Calculated properties

DD-r2SCAN run on zircon-type HfO4Si, vacancy-phosphorus pair (V_Si–P_Si), in its lowest form at each charge (remark: the supercell may bias an open shell's anisotropy; not checked against measurements) finished: lowest principal value of the elastic dipole (positive if it expands the crystal) (charge 0) = -10.1 eV, middle principal value of the elastic dipole (positive if it expands the crystal) (charge 0) = 4.0 eV, highest principal value of the elastic dipole (positive if it expands the crystal) (charge 0) = 8.9 eV
r2SCAN meta-GGA run on fluorite-type CoSi2 [Fm-3m], vacancy-titanium pair (V_Co–Ti_Co), in the lowest form on its migration path (remark: not checked against measurements) finished: lowest principal value of the elastic dipole (positive if it expands the crystal) = 4.6 eV, middle principal value of the elastic dipole (positive if it expands the crystal) = 6.8 eV, highest principal value of the elastic dipole (positive if it expands the crystal) = 7.2 eV
RPBE run on fcc Al, vacancy-zinc pair (V_Al–Zn_Al), in the lowest form on its migration path (remark: a rival form or path lies close; the same calculation in PBEsol missed its lab check) finished: lowest principal value of the elastic dipole (positive if it expands the crystal) = -2.8 eV, middle principal value of the elastic dipole (positive if it expands the crystal) = -2.6 eV, highest principal value of the elastic dipole (positive if it expands the crystal) = -2.4 eV
DD-r2SCAN run on 4H-CSi [P6_3mc], manganese-on-silicon substitution (Mn_Si), in its lowest form at each charge (remark: not checked against measurements) finished: lowest principal value of the elastic dipole (positive if it expands the crystal) (charge 0) = 2.0 eV, middle principal value of the elastic dipole (positive if it expands the crystal) (charge 0) = 2.0 eV, highest principal value of the elastic dipole (positive if it expands the crystal) (charge 0) = 10.5 eV
r2SCAN meta-GGA run on β-Ga2O3 [C2/m], oxygen-germanium pair (O_i–Ge_Ga), in its lowest form at each charge (remark: the pair may not be bound; the supercell may bias an open shell's anisotropy; not checked against measurements) finished: lowest principal value of the elastic dipole (positive if it expands the crystal) (charge +2, Fermi level at the valence band top) = 5.7 eV, middle principal value of the elastic dipole (positive if it expands the crystal) (charge +2, Fermi level at the valence band top) = 9.5 eV, highest principal value of the elastic dipole (positive if it expands the crystal) (charge +2, Fermi level at the valence band top) = 14.5 eV
r2SCAN meta-GGA run on monoclinic HfO2 [P2_1/c], lanthanum-on-hafnium substitution (La_Hf), in its lowest form at each charge (remark: the supercell may bias an open shell's anisotropy; not checked against measurements) finished: lowest principal value of the elastic dipole (positive if it expands the crystal) (charge 0) = 13.0 eV, middle principal value of the elastic dipole (positive if it expands the crystal) (charge 0) = 17.9 eV, highest principal value of the elastic dipole (positive if it expands the crystal) (charge 0) = 25.8 eV
HSE06 hybrid DFT run on zinc-blende GaAs [F-43m], interstitial Si, in the lowest form on its migration path (remark: the same calculation in r2SCAN missed its lab check) finished: lowest principal value of the elastic dipole (positive if it expands the crystal) (charge +2, Fermi level at the valence band top) = 7.8 eV, middle principal value of the elastic dipole (positive if it expands the crystal) (charge +2, Fermi level at the valence band top) = 9.3 eV, highest principal value of the elastic dipole (positive if it expands the crystal) (charge +2, Fermi level at the valence band top) = 9.3 eV
HSE06 hybrid DFT run on beta-N4Si3, oxygen-phosphorus pair (O_i–P_Si), in its lowest form at each charge (remark: the supercell may bias an open shell's anisotropy; not checked against measurements) finished: lowest principal value of the elastic dipole (positive if it expands the crystal) (charge 0) = -9.6 eV, middle principal value of the elastic dipole (positive if it expands the crystal) (charge 0) = 7.4 eV, highest principal value of the elastic dipole (positive if it expands the crystal) (charge 0) = 11.2 eV